DFT results

ordered VMo0.5W0.5O5 in No. 81; r2SCAN+D3(BJ) (remark: not the ground state; doubtful); mean electron mass: 1.39 electron masses
TeSe3O8 in C2; r2SCAN+D3(BJ)-ATM (remark: doubtful); mean electron mass: 1.97 electron masses
ordered Si0.5Ge0.5BiSe3 in No. 157; rVV10; mean electron mass: 0.11 electron masses
K2MgI4 in No. 139; LAK; mean electron mass: 0.60 electron masses
ordered In0.5Ga0.5BN2 in No. 121; WC; mean electron mass: 0.28 electron masses
Cs6B2S5O in No. 6; r2SCAN+D3(BJ); mean electron mass: 0.70 electron masses
Pb5Se4Te in R3m; r2SCAN-L; mean electron mass: 0.65 electron masses
Mg3Ge2CN6 in No. 12; TASK; mean electron mass: 0.55 electron masses
PdSiS4 in No. 12; TASK (remark: doubtful); mean electron mass: 0.45 electron masses
BaZnOSe in P3m1; HSE06; mean electron mass: 0.21 electron masses
CsCoO2 in No. 129; r2SCAN+rVV10 (remark: not the ground state; doubtful: it relaxed to a cell whose proportions differ from the given one's by over 8%); mean electron mass: 4.16 electron masses
Sr2SnO3F2 in No. 129; PBEsol; mean electron mass: 0.38 electron masses
SrMgAsBr in No. 129; LDA; mean electron mass: 0.17 electron masses
SrZnOTe in No. 36; PBEsol; mean electron mass: 0.19 electron masses
KCsO in No. 129; TASK; mean electron mass: 0.64 electron masses
ordered K0.5Rb0.5TlO in No. 8; r2SCAN; mean electron mass: 0.42 electron masses
LiInS2 in I4/mcm; HSE06; mean electron mass: 0.27 electron masses
YHOSe in No. 11; r2SCAN+D3(BJ); mean electron mass: 1.51 electron masses
Rb3Ag2AuCl6 in No. 12; r2SCAN; mean electron mass: 0.67 electron masses
HfSnGe2O8 in No. 82; PBEsol; mean electron mass: 0.28 electron masses
HgPbCl6 in No. 148; optB88-vdW; mean electron mass: 0.28 electron masses
ordered Na2CdSTe0.5Se0.5 in No. 8; PBEsol+D3(BJ); mean electron mass: 0.12 electron masses
K2PF5 in No. 107; r2SCAN+D3(BJ); mean electron mass: 1.04 electron masses
CaZnO2 in No. 166; r2SCAN; mean electron mass: 0.55 electron masses
beta-Sn3N4; r2SCAN; mean electron mass: 0.11 electron masses
PbCdBr2I2 in No. 12; N12; mean electron mass: 0.38 electron masses
ordered Mg0.25Cd0.5Hg0.25Se0.25Te0.75 in No. 8; r2SCAN; mean electron mass: 0.09 electron masses
Cd2SrBr6 in P-62m; r2SCAN; mean electron mass: 0.22 electron masses
ScNbO4 in No. 12; EV93; mean electron mass: 1.09 electron masses
SrBaSeTe in R3m; r2SCAN; mean electron mass: 0.39 electron masses
KAuTe2 in P4/mbm; HSE06; mean electron mass: 0.55 electron masses
AuAlS2 in I-42d; r2SCAN; mean electron mass: 0.20 electron masses